Crystal & Symmetry & Case & Functional & Remark & Result \\
\hline
Ru(0001), with a full layer of H in fcc hollows & - & N atom (bonded to 2 C and Si) of intact adsorbed SiH3(NMe2), coverage 0.99 per nm² & r2SCAN ΔSCF on r2SCAN+rVV10 geometries & not checked against measurements & core-level N 1s binding-energy shift (relative to N bonded to 2 C and Si in gaseous SiH3(NMe2), after adding the adsorbate-free surface's work function) -0.81 eV; initial-state part of the N 1s shift (relative to N bonded to 2 C and Si in gaseous SiH3(NMe2), after adding the adsorbate-free surface's work function) 1.97 eV; final-state (screening) part of the N 1s shift (relative to N bonded to 2 C and Si in gaseous SiH3(NMe2), after adding the adsorbate-free surface's work function) -2.78 eV \\
the gas-phase protolysis MnCp2 + CH3C(O)OH → Mn(CH3C(O)O)Cp + CpH & - & - & ωB97X-D3(BJ) & a ground state's spin is unsure & 298 K reaction entropy at 1 bar 12.9 J/(mol K); reaction zero-point energy change ΔE$_{ZPE}$ -1.8 kJ mol⁻¹ \\
4-layer GaSe with AbbA BccB CbbC BccB stacking & - & atomic planes listed from the bottom, A/B/C for anions and a/b/c for cations & r2SCAN+rVV10 & not checked against measurements & mean electrostatic potential at the atomic positions in layer 2 referenced to that in layer 1 (bottom layer counted first) -11.3 mV; net electron transfer from layer 1 to the overlying layer 2 0.59 ×10¹² cm⁻²; mean electrostatic potential at the atomic positions in layer 3 referenced to that in layer 2 (bottom layer counted first) 1.5 mV; net electron transfer from layer 2 to the overlying layer 3 -0.01 ×10¹² cm⁻²; mean electrostatic potential at the atomic positions in layer 4 referenced to that in layer 3 (bottom layer counted first) -7.8 mV; net electron transfer from layer 3 to the overlying layer 4 0.09 ×10¹² cm⁻² \\
amorphous Ga-Zn-O with Ga:Zn = 2:1 & - & O atom (bonded to 2 Ga and 1 Zn; 3.47 Å from the defect) at an O vacancy (charge +2; the missing O was bonded to 2 Ga and 1 Zn; nearest metals Zn at 1.8 Å, Ga at 2.1 Å, Ga at 2.6 Å, Zn at 3.0 Å and Ga at 3.3 Å) & LAK on r2SCAN geometries & such values missed their lab check; a learned potential made the glass & oxygen-17 quadrupolar coupling C_Q 3.93 MHz \\
amorphous indium gallium zinc oxide with an atomic ratio of In:Ga:Zn = 1:3:6 & - & O atom (bonded to 1 Ga and 2 Zn at 1.85 to 1.97 Å), pristine structure from quench run 8 & LAK on r2SCAN geometries & such values missed their lab check; a learned potential made the glass & oxygen-17 quadrupolar coupling C_Q 5.01 MHz \\
reaction Pt(CH3)3(Cp)* → Pt(CH2)(CH3)2(Cp)* + H* on Si-terminated PtSi(011) (axes b < a < c) precovered with 3.8 CH3 per nm² & - & 1.58 nm² of surface per periodic cell & optB88-vdW//rev-vdW-DF2 & the same calculation in rev-vdW-DF2 missed its lab check on clean surfaces' barriers & forward barrier E$_{a}$,fwd, referenced to the adsorbed reactant 2.25 eV; transition-state level on the energy profile, with the gas-phase reactant as zero 0.47 eV \\
bare (100)-oriented germanium surface with asymmetric dimers in a primitive (2×2) pattern & - & surface Ge atom (bonded to 3 Ge, and to Cl of the adsorbate; 0.5 Å below the adsorbate-free surface's top heavy atom) beside the adsorbed product of the step AlCl3 → AlCl2* + Cl*, 0.78 nm⁻² coverage & r2SCAN on r2SCAN+rVV10 geometries & the product may have lower forms & ground-state q$_{Bader}$(Ge) 0.48 e; final-state Bader charge of Ge, including the core-hole charge 0.23 e \\
Ni$_{2}$Si & Pnma, no. 62 & He bound to the Ni vacancy, lowest of the inequivalent Ni sites, He coordinated by 5 Si and 8 Ni, vacancy formation included, He from He gas, removed Ni referenced to the pure element & r2SCAN meta-GGA & not checked against measurements & dissolution energy neglecting zero-point vibrations 3.02 eV; ZPE-corrected solution energy 3.13 eV \\
wurtzite ZnO & P6$_{3}$mc, no. 186 & complex of a N-on-O substitution and Li in an interstitial position, charge 0, Cs symmetry, local vibrational mode: the 3rd highest of 6, mainly a stretch of Zn-N & r2SCAN meta-GGA & its lab check passed, but had no case like this; may lie within the host's longitudinal optical band & harm. freq. 610 cm-1; harmonic vibrational frequency with the defect's ¹⁴N replaced by ¹⁵N 595 cm-1 \\
a-InGaZnO$_{4}$ (low density, 4.75 g/cc) & - & Ga atom (bonded to 4 O; 3.82 Å from the defect) at an O vacancy (charge +2; the missing O was bonded to 1 In, 1 Ga and 2 Zn; nearest metals Zn at 1.9 Å, Ga at 2.2 Å, In at 2.6 Å, Zn at 2.7 Å and Zn at 3.0 Å) & HSE06 on r2SCAN geometries & such values missed their lab check; a learned potential made the glass; includes a lasting rearrangement of the glass & ⁷¹Ga quadrupolar coupling constant C_Q -13.7 MHz \\
intermediate of the gas-phase ligand exchange Ti(N(CH3)2)2Cl2 + BH3 → TiH(N(CH3)2)2Cl + BH2Cl & - & singlet state, after bond formation but before bond cleavage & PBE0-D3(BJ)//ωB97X-D3(BJ) & not checked against measurements & H − H(separated reactants) at 298 K -72.4 kJ mol⁻¹ \\
ferroelectric t-KNbO$_{3}$(001) (P4mm) between (001)-oriented iron plates with no voltage across them & - & 17 cation planes, NbO$_{2}$-terminated, bcc Fe electrodes strained to the film, abrupt single-domain model, planes numbered from the interface P points away from & r2SCAN+rVV10 & not checked against measurements & mean Bader charge per cation in cation plane 13 2.87 e; mean Bader charge per cation in cation plane 14 0.83 e; mean Bader charge per cation in cation plane 15 2.85 e; mean Bader charge per cation in cation plane 16 0.83 e; mean Bader charge per cation in cation plane 17 2.28 e \\
As-for-Ga substitution near the interface of Al$_{2}$O$_{3}$ with As-terminated GaAs(001) & - & in GaAs, 2.5 Å off interface 2, lower face (001) of GaAs terminated by As against Al$_{2}$O$_{3}$, bonded to 4 As & HSE06 hybrid DFT & one site in one model; this method missed its lab check & Fermi-contact term A$_{iso}$ for As-75, atom of highest spin density, q = +1 339.3 MHz \\
Zn_6 on clean NiAl(110) & - & before reaction with the surface & RPBE & the same calculation in r2SCAN+rVV10 missed its lab check; a larger cell may hold a lower, longer shape & energy of the non-flat (heaped or upright) geometry referenced to the flat-lying geometry -0.06 eV \\
reaction HfF$_{4}$(g) + Si$_{2}$Cl$_{6}$(g) → Hf(SiCl$_{3}$)F$_{3}$(g) + SiCl$_{3}$F(g) & - & - & PBE0-D3(BJ)//ωB97X-D3(BJ) & not checked against measurements; an atom bridges the metal and another atom in the product & heat of reaction ΔH at 298 K 80.8 kJ mol⁻¹ \\
scission of surface-bound Al(C$_{2}$H$_{5}$)F$_{2}$ into surface-bound AlF$_{2}$ and C$_{2}$H$_{5}$ on the Al/Ru termination of RuAl(110) & - & - & harmonic transition-state theory on optB88-vdW//rev-vdW-DF2 & the same calculation in rev-vdW-DF2 missed its lab check on barriers & decadic logarithm of the forward rate coefficient in s⁻¹ at 200 °C 12.5; decadic logarithm of the forward rate coefficient in s⁻¹ at 300 °C 12.6; decadic logarithm of the forward rate coefficient in s⁻¹ at 400 °C 12.7; log10 of the backward rate constant in site⁻¹ s⁻¹ at 300 °C and unit coverages 11.2; log10 γ at 300 °C, γ = reaction probability per gas-surface collision 0.0 \\
aqueous conversion of [Sn(C3H2O4)(OH)3(H2O)]⁻ (distorted octahedral, singlet, ligand bound by 2 carboxyl O) to [Sn(C3H2O4)(OH)3]⁻ (trigonal bipyramidal, singlet, ligand bound by 2 carboxyl O) & - & balanced by liquid water; ligand, in any protonation state: malonate & PBE0-D3(BJ)/SMD//B3LYP-D4 with no outer waters & not checked against measurements & standard-state Gibbs free energy change (25 °C) 9.8 kJ mol⁻¹ \\
outward diffusive transport of N at the mixed Ni–Si termination of NiSi(010) & - & a, b, c labelled so that b < a < c, 1.7 N atoms per square nanometre, from the lowest-energy site no deeper than 2.15 Å to the lowest-energy site on the surface & r2SCAN+rVV10 on rescaled rev-vdW-DF2 geometries & not checked against measurements; a host atom moved far off its site; metastable, as a structure with a displaced host atom lies lower; a whole plane shifted sideways, so it may depend on the slab's size & overall classical barrier height (ZPE excluded) 0.11 eV \\
splitting of the Si–O linkage of Si(OH)$_{3}$-OSi(NH$_{2}$)$_{3}$ (a molecular model of silicon oxynitride) by the F⁻ anion in aqueous media & - & 3 additional explicit water molecules, 1 M etchant, associative mechanism & ωB97M-V/SMD//B3LYP-D4 & this method missed its lab check & ΔE$_{el}$(separated reactants → reactant complex) -70.0 kJ mol⁻¹; ΔE$_{elec}$ of TS1 (Si-F formation) vs. separated reactants -39.3 kJ mol⁻¹; electronic energy of the intermediate adduct with respect to the isolated reactants -52.5 kJ mol⁻¹; second-step (Si–O bond scission) transition-state electronic energy relative to the reactants at infinite separation -23.2 kJ mol⁻¹; electronic energy of the product complex relative to the isolated reactants -53.1 kJ mol⁻¹ \\
Si0.5Ge0.5(100)-(2×1), with one H on each dimer atom, after adsorbing 3.3 HCl per nm² & - & removal of one surface atom as GeH2(g), 1.23 nm² cell & rev-vdW-DF2//r2SCAN+rVV10 & not checked against measurements; a rebuilt layer, which a real surface needn't reach; an upper bound; one random arrangement of the alloy & minimum removal energy over the sites sampled, any ligands coming from the surface 2.61 eV \\
Al(111) (clean surface) & - & O atom (in C5H7O2; bonded to C, and to Al of the surface; one of 2 alike) of the adsorbed product of the step Cu(acac)2 → Cu(acac)* + acac*, 0.91 nm⁻² coverage & r2SCAN ΔSCF on r2SCAN+rVV10 geometries & its lab check passed, but had no case like this; the product may have lower forms & O 1s BE (vs. E$_{F}$, one-point calibration to experiment) 531.79 eV \\
reaction of Ni(tmeda)Cl$_{2}$ with NH$_{2}$ in the gas phase to form Ni(CH$_{3}$N(CH$_{3}$)CH$_{2}$CHN(CH$_{3}$)CH$_{3}$)Cl$_{2}$ + NH$_{3}$ & - & tmeda: tetramethylethylenediamine & ωB97X-D3(BJ) & - & length of the reacting C–H bond in the first reactant 1.11 angstrom; Mayer bond order of the reacting C-H bond in the first reactant 0.93; q$_{Hirshfeld}$(Ni) in the first reactant 0.28 e; Hirshfeld charge q(C) at the first reactant's reaction site -0.02 e \\
amorphous indium gallium zinc oxide with an atomic ratio of In:Ga:Zn = 2:1:3 & - & Zn atom (bonded to 4 O at 1.92 to 2.18 Å), pristine structure from quench run 4 & LAK on r2SCAN geometries & such values missed their lab check; a learned potential made the glass & ⁶⁷Zn quadrupole coupling C_Q (eQV_zz/h) -30.3 MHz \\
amorphous indium gallium zinc oxide with an atomic ratio of In:Ga:Zn = 1:4:1 & - & Ga atom (bonded to 4 O; 3.38 Å from the defect) at an O vacancy holding one H (charge +1; as H on metal; the missing O was bonded to 1 In and 2 Ga; nearest metals Ga at 2.1 Å, In at 2.5 Å, Ga at 2.6 Å, Ga at 3.2 Å and Ga at 3.4 Å) & r2SCAN meta-GGA & not checked against measurements; a learned potential made the glass; without the cell's charged background, about 0.2 eV higher per unit of positive charge; with the core hole its sign may differ & initial-state Ga 1s core-level binding energy shift relative to the Ga average in the defect-free film -0.39 eV; Ga 1s binding energy shift without final-state effects, relative to the same atom in the absence of the defect 0.13 eV \\